Calculated properties

Compound & Case & Functional & Remark & Result \\
\hline
w-ZnO:Be with Be at 8.33% of cation sites & (0001) film at -2% biaxial strain, one quasi-random Zn44Be4O48 cell & r²SCAN & not checked against measurements & static k value perpendicular to the c-axis at fixed strain 8.38; static dielectric tensor component ε33 at fixed strain 9.18 \\
Si(100)-2×1 with the dangling bond of every dimer atom saturated by one Cl & etch step (*Ge)2(*SiCl)SiCl + HCl(g) → (*Ge)(*SiCl)SiCl2 + *GeH (HCl breaking the Si-Ge back bond; Ge in place of two of the site's Si neighbours), 1.18 nm² cell & r2SCAN+rVV10 & this method missed its lab check on barriers & reaction barrier measured from the adsorbed initial state 1.69 eV; barrier height relative to the separated reactants 1.52 eV; activation energy of the reverse reaction 1.28 eV; overall activation energy (maximum energy increase from any state to any subsequent state) 1.69 eV \\